{"formula": "KLaO₆Ti₂", "sg": "Amm2", "case": "under an applied pressure of 4 GPa", "xc": "GGA-PBEsol", "calculated band gap [eV]": 1.86}
{"formula": "C₂Ge₃PbSi₄", "sg": "R3m", "case": "ε_biax = +2.4% in the (0001) plane", "xc": "rev-vdW-DF2", "calculated band gap [eV]": 0.00}